First-principles data

interstitial H near the Al2O3/In0.5Ga0.5As(110) interface, 8.0 Å into the In0.5Ga0.5As from interface 2, the lower (110) face of In0.5Ga0.5As against Al2O3, bonded to 1 As at charge +1, bonded to 1 Ga at charge -1
functional: HISS
remark: one site in one model; a metastable level in HSE06; its depth differs with its charge; the same calculation in HSE06 missed its lab check
Fermi level position above the In0.5Ga0.5As VBM where the stable charge state changes between 0 and -1: 0.36 eV